First-principles data

[DFT-PBEsol] MoPd5Te [P4/mmm]: volume = 16.8 Å³ per atom